DFT results

1. monoclinic hafnium dioxide in P21/c, monoclinic, defect pair of substitutional carbon on the oxygen site and substitutional titanium on the hafnium site (C_{O}–Ti_{Hf}), charge -1, spin 1/2, on the O site with 4 Hf at a mean 2.20 Å, about C1 symmetry, nucleus: O with 3 Hf at 2.04 to 2.15 Å, 2.93 Å from the atom with the most spin: DD-PBE0 on HSE06 geometries (remark: this charge is never the stable one) Fermi contact hyperfine coupling a_iso of ¹⁷O -8.29 MHz, electron–nuclear dipolar coupling constant T for ¹⁷O (A∥ = A_iso + 2T) -4.03 MHz, ¹⁷O NQCC -0.71 MHz, net unpaired spin inside the atomic Voronoi polyhedron 0.028 electrons
2. A-lanthanum(III) oxide, defect pair of substitutional aluminum on the lanthanum site and substitutional strontium on the lanthanum site (Al_{La}–Sr_{La}), charge 0, spin 1/2, about C1 symmetry, nucleus: O with 4 La at 2.38 to 2.47 Å, 2.91 Å from the atom with the most spin: HSE06 (remark: a lower, rearranged state exists) Fermi contact hyperfine coupling a_iso of ¹⁷O -4.11 MHz, electron–nuclear dipolar coupling constant T for ¹⁷O (A∥ = A_iso + 2T) -5.48 MHz, ¹⁷O NQCC -0.86 MHz, ηQ 0.10, net unpaired spin inside the atomic Voronoi polyhedron 0.030 electrons, Ns↑ − Ns↓ in the atom's PAW sphere 0.001 electrons
3. monoclinic gallia, defect pair of substitutional magnesium on the gallium site and substitutional magnesium on the gallium site (Mg_{Ga}–Mg_{Ga}), charge +1, spin 3/2, on the Ga site with 6 O at a mean 2.00 Å and the Ga site with 6 O at a mean 2.00 Å, about C1 symmetry, nucleus: O with 2 Ga at 1.91 to 2.10 Å and 1 Mg at 2.14 Å, 3.15 Å from the atom with the most spin: HSE06 Fermi contact hyperfine coupling a_iso of ¹⁷O -17.5 MHz, electron–nuclear dipolar coupling constant T for ¹⁷O (A∥ = A_iso + 2T) -43.2 MHz, ¹⁷O NQCC -14.0 MHz, ηQ 0.43, net unpaired spin inside the atomic Voronoi polyhedron 0.877 electrons, Ns↑ − Ns↓ in the atom's PAW sphere 0.013 electrons
4. monoclinic zirconium oxide in P21/c, monoclinic, substitutional platinum on the zirconium site (Pt_{Zr}), charge +2, spin 1, about C1 symmetry, nucleus: O with 1 Pt at 1.93 Å and 2 Zr at 2.12 to 2.20 Å, 2.66 Å from the atom with the most spin: DD-PBE0 on HSE06 geometries (remark: a lower, rearranged state exists) Fermi contact hyperfine coupling a_iso of ¹⁷O -4.18 MHz, electron–nuclear dipolar coupling constant T for ¹⁷O (A∥ = A_iso + 2T) -9.15 MHz, ¹⁷O NQCC -7.95 MHz, net unpaired spin inside the atomic Voronoi polyhedron 0.112 electrons
5. HfZrO4 in Pc, Al on Zr's site next to Ga on Hf's site, polar orthorhombic phase, Hf and Zr in alternate (001) planes, charge -1, spin 1/2, about C1 symmetry, nucleus: O with 1 Al at 1.98 Å, 1 Zr at 2.02 Å and 1 Hf at 2.10 Å, 2.52 Å from the atom with the most spin: PBEsol on HSE06 geometries (remark: this charge is never the stable one) Fermi contact hyperfine coupling a_iso of ¹⁷O -9.94 MHz, electron–nuclear dipolar coupling constant T for ¹⁷O (A∥ = A_iso + 2T) -16.9 MHz, ¹⁷O NQCC -1.37 MHz, net unpaired spin inside the atomic Voronoi polyhedron 0.107 electrons
6. anatase titania, substitutional cobalt on the titanium site (Co_{Ti}), charge +1, spin 1, about Cs symmetry, nucleus: O with 3 Ti at 1.92 to 1.99 Å, 4.22 Å from the atom with the most spin, mean of 2 alike: HSE06 (remark: a lower, rearranged state exists) Fermi contact hyperfine coupling a_iso of ¹⁷O -3.15 MHz, electron–nuclear dipolar coupling constant T for ¹⁷O (A∥ = A_iso + 2T) -2.43 MHz, ¹⁷O NQCC -1.20 MHz, ηQ 0.75, net unpaired spin inside the atomic Voronoi polyhedron 0.026 electrons, Ns↑ − Ns↓ in the atom's PAW sphere 0.001 electrons
7. Si2N2O in Cmc21, Bi on Si's site, charge -2, spin 1/2, about C1 symmetry, nucleus: O with 1 Si at 1.60 Å and 1 Bi at 2.08 Å, 2.08 Å from the atom with the most spin: PBEsol on HSE06 geometries (remark: this charge is never the stable one) Fermi contact hyperfine coupling a_iso of ¹⁷O 0.22 MHz, electron–nuclear dipolar coupling constant T for ¹⁷O (A∥ = A_iso + 2T) -5.61 MHz, ¹⁷O NQCC 3.74 MHz, net unpaired spin inside the atomic Voronoi polyhedron 0.036 electrons
8. alpha-aluminium oxide, defect pair of substitutional lanthanum on the aluminum site and an oxygen vacancy defect (La_{Al}–v_{O}), charge +1, spin 1/2, about C1 symmetry, nucleus: O with 4 Al at 1.87 to 1.98 Å, 3.3 Å from the atom with the most spin: HSE06 Fermi contact hyperfine coupling a_iso of ¹⁷O -39.1 MHz, electron–nuclear dipolar coupling constant T for ¹⁷O (A∥ = A_iso + 2T) -6.33 MHz, ¹⁷O NQCC 2.13 MHz, ηQ 0.54, net unpaired spin inside the atomic Voronoi polyhedron 0.057 electrons, Ns↑ − Ns↓ in the atom's PAW sphere 0.004 electrons